interstitial H in the Σ11 (113)[1-10] symmetric tilt GB of CaF2-structured CoSi2, one solute atom per 0.94 nm² / RPBE (remark: not checked against measurements) / most negative segregation energy from an interstitial site in bulk CoSi2 (negative if segregation is favoured): -0.48 eV